Calculated properties

RbCs2As in P63/mmc, #194 by r2SCAN+rVV10 shifted to the HSE06 gap => calculated onset above band gap 0.38 eV, onset of direct absorption at 10 per μm 1.44 eV, direct absorption at 589 nm 30 per μm, efficiency of an ideal solar cell 0.5 μm thick by direct absorption 10.7 %
C13H10ClNO3S in P-1, #2 by r2SCAN+rVV10 => bulk over shear modulus 2.04, longitudinal sound speed 3.71 km/s, transverse sound speed 2.02 km/s, mean sound speed 2.25 km/s, Debye temperature 308 K, minimum lattice thermal conductivity 0.91 W/(m K)
SnGa5 in Cmmm, #65 by DFT (r2SCAN) => resistivity times mean free path along worst axis 7.30 ×10⁻¹⁶ Ω m²
Ti4C2AsSe in P-6m2, #187 by DFT (r2SCAN) => plasma frequency 3.32 eV, rms Fermi velocity 3.72 ×10⁵ m/s, resistivity times mean free path 17.3 ×10⁻¹⁶ Ω m², lowest plasma frequency 2.83 eV, highest plasma frequency 3.54 eV, resistivity times mean free path along best axis 14.8 ×10⁻¹⁶ Ω m²
SrTh(PO4)2 in C2 by DFT (r2SCAN) => mean electron mass 17.00 electron masses
SnAc2Cl2 in P-3m1, #164 by r2SCAN+rVV10 => mean Bader charge (Ac) 1.88 e, mean Bader charge (Sn) -2.05 e, mean Bader charge (Cl) -0.85 e
chrome carbide in Pnma, #62 by DFT (r2SCAN) => nearest neighbours (Cr–C) 2.01 Å
TiBaTl2F8 in P2/m, #10 by hybrid DFT (HSE06) => calculated band gap 4.0 eV
MgGeSiO5 in C2/c, #15 by hybrid DFT (HSE06) => calculated least direct gap 6.00 eV, calculated band gap with spin-orbit coupling 5.64 eV
chromium trioxide in Pnma, #62 by hybrid DFT (HSE06) => calculated least direct gap 2.71 eV, calculated band gap with spin-orbit coupling 2.67 eV [expt.: CrO3 (Ama2): optical gap 2.0 eV (crystalline), optical gap 2.0 eV]
MgNiRhGe in F-43m by DFT (r2SCAN) => states at the Fermi level 0.74 per eV per atom
FeC6O4Cl2·3H2O in C2/c, #15 by r2SCAN+U+rVV10 => electron density of states mass 4.0 m_e, effective density of conduction states at 300 K 2e+20 per cm³, distance to the next conduction band of its spin 0.00 eV, distance to the conduction bottom of the other spin 0.06 eV, hole mass 7.7 m_e, hole density of states mass 7.5 m_e
Zn9Mg2Ca in R-3m, #166 by DFT (r2SCAN) => field gradient Vzz (Ca) 1.12 ×10²¹ V/m², field gradient's asymmetry (Ca) 0.00, quadrupole coupling size (Ca) 1.11 MHz, highest NQR line (Ca) 0.237 MHz, field gradient Vzz (Mg) 0.10 ×10²¹ V/m², field gradient's asymmetry (Mg) 0.00
MnVB2 in Amm2, #38 by DFT (r2SCAN) => net moment 0.5 μB per atom
SrCaTi2O6 in Pmc21 by DFT (r2SCAN) => bulk modulus 157 GPa
La5Pt2Si2 in Cmce by DFT (r2SCAN) => volume 27 Å³ per atom